At the rev-vdW-DF2 level, the reaction Rh(C2H4)(acac)* → Rh(acac)* + C2H4* on Rh(211) (acac: acetylacetonate) shows a TS Rh···C distance (bond cleavage) of 2.43 Å, an absolute value of the transition-state imaginary frequency, frozen slab of 67 cm-1, a net Bader charge of the adsorbate at the transition state of -0.34 e and a ZPE correction to the forward barrier of -0.07 eV.